First-principles data

Crystal	Space group	Case	Theory	Remark	O LVM energy (lowest of 3 modes, fixed host) [meV]	ħω_2 of O in the frozen host (ω1 ≤ ω2 ≤ ω3) [meV]	ħω_max of the three O modes (fixed host) [meV]
vanadium(IV) carbide	Fm-3m	V_C–O complex, O in 6-fold V coordination	r²SCAN	run without spin, though r2SCAN would give the crystal moments	43	43	43